Simulation summary

Ta(NMe2)5 adsorbed on TiN(111), with a full layer of O in the places of the next N (coverage 0.68 per nm², intact) was studied in r2SCAN+rVV10 (remark: partly dissociated, with a bond stretched by over 18%; an idealized termination; a bond of the surface opens), where its net Bader charge of the adsorbate equals 0.33 e and its work function change upon adsorption equals -2.60 eV.